Computed values

rev-vdW-DF2 run on Mg2Br3Cl, sheet finished: E_vac − E_CBM = 3.38 eV
HSE06@PBE run on CdPb5O6, sheet, -0.5% uniaxial strain in its plane, at right angles to a shortest lattice vector finished: E_vac − E_CBM = 2.11 eV
DFT-LDA run on BiInSTe2, nanosheet (remark: doubtful) finished: E_vac − E_CBM = 4.61 eV
r²SCAN run on Sn2ZrPtS4Se4, nanosheet, uniaxial strain of +3% in the sheet plane, transverse to the shortest primitive vector, no Poisson relaxation finished: E_vac − E_CBM = 5.50 eV
GGA-PBEsol run on gallium(II) selenide, nanosheet, uniaxial Δa/a0 = +1.6% at fixed transverse dimensions, with a the shortest lattice vector finished: E_vac − E_CBM = 3.93 eV
RPBE run on BiSbSeTe2, nanosheet, biaxially strained in plane by +4% (remark: doubtful) finished: E_vac − E_CBM = 5.00 eV
PBE+D2 run on ZrMo2O8, sheet, +0.5% biaxial strain in its plane finished: E_vac − E_CBM = 5.48 eV
PBE0@PBE run on Bi5SbSeTe8, sheet, +0.75% uniaxial strain along a shortest lattice vector finished: E_vac − E_CBM = 4.10 eV
HSE run on Sc2Pb2S5, sheet finished: E_vac − E_CBM = 5.41 eV
GGA-PBE run on ordered Sn0.5Ge0.5Bi2Te4, nanosheet, in-plane uniaxial ε = +3%, ⊥ shortest lattice translation finished: E_vac − E_CBM = 4.53 eV
vdW-DF2 run on ordered As2S1.5Se1.5, nanosheet finished: E_vac − E_CBM = 5.35 eV
PBE+D3 run on In4Ga2Se5S, nanosheet, biaxially strained in plane by +1.5% (remark: doubtful) finished: E_vac − E_CBM = 4.19 eV
r²SCAN run on SnSSe, nanosheet finished: E_vac − E_CBM = 5.29 eV
GGA-PBEsol run on InS, sheet, +0.8% uniaxial strain in its plane, at right angles to a shortest lattice vector finished: E_vac − E_CBM = 4.52 eV
DFT-LDA run on ZnSnO2, sheet (remark: doubtful) finished: E_vac − E_CBM = 2.63 eV
GGA-PBE run on WMoS2Se2, sheet, +0.75% biaxial strain in its plane finished: E_vac − E_CBM = 4.09 eV
HSE run on GeBiInTe4, nanosheet (remark: doubtful) finished: E_vac − E_CBM = 5.10 eV
HSE run on MoW2S3Se3, nanosheet (remark: doubtful) finished: E_vac − E_CBM = 4.06 eV
MS2 run on SnO, sheet finished: E_vac − E_CBM = 2.51 eV
HSE06@PBE run on tungsten telluride, nanosheet finished: E_vac − E_CBM = 3.08 eV
DFT-LDA run on BiInTe3, nanosheet (remark: doubtful) finished: E_vac − E_CBM = 4.82 eV
HSE06@PBE run on CaHgCl4, nanosheet finished: E_vac − E_CBM = 4.81 eV
GGA-PBEsol run on Sb2SeTe2, nanosheet, uniaxial strain εxx = +0.75%, x ∥ shortest lattice vector (remark: doubtful) finished: E_vac − E_CBM = 4.19 eV
GGA-PBEsol run on TiSn2S6, nanosheet, biaxially strained in plane by +0.75% finished: E_vac − E_CBM = 5.87 eV
r²SCAN run on GeSnS2Se2, sheet, +1.2% uniaxial strain along a shortest lattice vector finished: E_vac − E_CBM = 5.62 eV
DFT-LDA run on ScSbSe2Te, nanosheet (remark: doubtful) finished: E_vac − E_CBM = 4.05 eV
GGA-PBE run on ordered In0.5AlGa0.5Se3, nanosheet, biaxially strained in plane by +1.2% (remark: doubtful) finished: E_vac − E_CBM = 5.32 eV
DFT-LDA run on GeSb2S4, sheet (remark: doubtful) finished: E_vac − E_CBM = 6.23 eV
PW91 run on PtSeTe, nanosheet (remark: doubtful) finished: E_vac − E_CBM = 4.57 eV
GGA-PBE run on ordered GeTe0.5Se0.5, nanosheet, uniaxial strain εxx = +1%, x ∥ shortest lattice vector finished: E_vac − E_CBM = 3.59 eV
HSE run on ordered GeS1.25Se0.75, nanosheet (remark: doubtful: the step to a band edge, which was taken from another method's bands, may not hold here) finished: E_vac − E_CBM = 5.42 eV
GGA-PBE run on WMoSTe3, sheet (remark: doubtful) finished: E_vac − E_CBM = 3.60 eV